Computed values

With r²SCAN, we obtain for β-indium(III) sulfide an EST(h⁺) of 0.33 eV and a self-trapped hole level depth of 1.03 eV.

Calculations on ordered Mg0.25Zn0.75S (P-43m) with r²SCAN (remark: no self-trapped carrier was found) yield an EST(h⁺) of 0.00 eV.

With r²SCAN+rVV10, we obtain for RbY2AgS4 (Cmcm) (remark: no self-trapped carrier was found) an EST(h⁺) of 0.00 eV.

Calculations on ordered Mg0.25Cd0.25Zn0.5S (I-42m) with r²SCAN+rVV10 (remark: no self-trapped carrier was found) yield an EST(h⁺) of 0.00 eV.

Calculations on Ga4Al2O9 (C2/m) with r²SCAN yield an EST(h⁺) of 0.685 eV and a self-trapped hole level depth of 1.97 eV.

With r²SCAN, we obtain for Al2SiSe (I-42d) (remark: no self-trapped carrier was found) an EST(h⁺) of 0.00 eV.

With r²SCAN, we obtain for monoclinic silver(I) carbonate (remark: no self-trapped carrier was found) an EST(h⁺) of 0.00 eV.

Calculations on ordered Mg0.25Zn0.75O (Cm) with r²SCAN (remark: no self-trapped carrier was found) yield an EST(h⁺) of 0.00 eV.

Calculations on ordered Mg0.25Hg0.5Cd0.25S (I-42m) with r²SCAN+rVV10 (remark: no self-trapped carrier was found) yield an EST(h⁺) of 0.00 eV.

Calculations on ZnGeAsP (Cc) with r²SCAN (remark: no self-trapped carrier was found) yield an EST(h⁺) of 0.00 eV.

With r²SCAN, we obtain for NdZnPO (R-3m) (remark: no self-trapped carrier was found) an EST(h⁺) of 0.00 eV.

With r²SCAN, we obtain for BiTeO4 (Cc) an EST(h⁺) of 0.31 eV and a self-trapped hole level depth of 1.46 eV.